the reaction MoO2Br2* → MoO2Br* + Br* on Mo(321) precovered with 12.6 NH per nm², 1.11 nm² cell by r2SCAN+rVV10//rev-vdW-DF2 (remark: the same calculation in rev-vdW-DF2 missed its lab check on clean surfaces' barriers; the clean surface's value is doubtful) → coverage-induced shift of the transition-state energy from its clean-surface value, both relative to the gas phase 3.04 eV
gas-phase ligand exchange between Sc(N(CH3)2)3 and SiH4 yielding Sc(N(CH3)2)2(SiH3) and HN(CH3)2 by ωB97X-D3(BJ) → bond length r(Sc–N) (reactant 1, reacting bond) 2.00 angstrom, Mayer bond order of the reacting Sc-N bond in the first reactant 0.88, first reactant's Hirshfeld charge on scandium 0.68 e, reacting H-Si bond distance in reactant 2 1.48 angstrom, H–Si Mayer bond order in the second reactant (reacting bond) 0.96
hydroxylated monoclinic HfO2(001), with 7.6 bridging OH per nm², reaction O-H* + O-SiH3* → (O)2SiH2* + H2 (later ligand exchange; following O-H* + SiH3(NiPr2) → O-SiH3* + HNiPr2; the grafted Si is bonded to one O of the surface), simulation box cross-sectional area: 1.06 nm2 by HSE06-D3(BJ)//r2SCAN+rVV10 (remark: not checked against measurements; may be largely strain) → reaction energy ΔE with the products at infinite separation 0.03 eV, ΔE to the adsorbed products (before desorption) 0.02 eV, ΔE for desorption of the volatile product 0.01 eV
gas-phase silylation reaction WO2Cl2 + SiH2Cl2 → WO2(SiHCl2)Cl + HCl by ωB97M-V//ωB97X-D3(BJ) (remark: not checked against measurements) → activation enthalpy at 298 K relative to the separated reactants on the singlet surface 177.1 kJ mol⁻¹
reaction Cu(CF2C(O)CHC(CF3)O)* → Cu* + CF2C(O)CHC(CF3)O* on Al/Cu-terminated η2-CuAl(001) (axes b < c < a) by harmonic transition-state theory on optB88-vdW//rev-vdW-DF2 (remark: the same calculation in rev-vdW-DF2 missed its lab check on barriers; DFT didn't follow the whole path) → base-10 logarithm of the forward reaction rate constant in s⁻¹ at 200 °C 7.6, base-10 logarithm of the forward reaction rate constant in s⁻¹ at 300 °C 8.5, base-10 logarithm of the forward reaction rate constant in s⁻¹ at 400 °C 9.2, log₁₀(k_−1/s⁻¹), reverse step, per site with θ = 1 for each reacting adsorbate, T = 300 °C 6.0
wurtzite AlN (P63mc), Y on Al's site next to a vacancy of N, charge +2, spin 1/2, about Cs symmetry, nucleus: N with 4 Al at 1.82 to 1.91 Å, 1.82 Å from the atom with the most spin, mean of 2 alike by DFT-HSE06 → ¹⁴N HFC principal value A_ii (lowest in magnitude) 3.70 MHz, intermediate-magnitude principal value of the ¹⁴N hyperfine tensor 3.74 MHz, largest-magnitude principal value of the ¹⁴N hyperfine tensor 8.38 MHz, core polarisation term of the ¹⁴N isotropic HFCC -1.37 MHz
hydroxylated hexagonal La2O3(0001), with 10.0 OH per nm², reaction O-H* + InMe3 → O-InMe2* + CH4 (first ligand exchange), 1.20 nm² cell by ωB97M-V//r2SCAN+rVV10 (remark: not checked against measurements) → E_ads before reaction (negative = bound) -1.60 eV, reaction energy from separated reactants to separated products, best site found -2.04 eV
hydroxylated (101) face of α-cristobalite SiO2 with 4.9 OH nm⁻² present as single silanols, band of the Si-O stretch of O bonded to Mo and Si (mixed with the Mo-O stretch of O bonded to Mo and Si; one mode per cell) at the reacting site after the step O-MoCl4* + BEt3 → O-MoEtCl3* + BEt2Cl (earlier: MoCl5 binds at O-H and loses Cl as HCl), computational cell 1.6 nm² in area by rev-vdW-DF2 (remark: the product may have lower forms) → ⟨d⟩ of the stretching bonds 1.665 angstrom